Computed values

Task: estimate the r²SCAN on HSE06 geometries result for the S–N complex (SAs–NAs) in cubic GaAs (charge 0, spin 1/2, about Cs symmetry, nucleus: As with 4 Ga at 2.44 to 2.55 Å, 2.55 Å from the atom with the most spin, mean of 2 alike) (remark: this charge is never the stable one; probably depends on the cell's size; the isotropic part lacks core polarization; in a test radical the isotropic part was over 25% off the all-electron value).
Answer: ⁷⁵As isotropic hfcc 152 MHz and axial component T of the As-75 hyperfine tensor (A∥ = a_iso + 2T) 13.3 MHz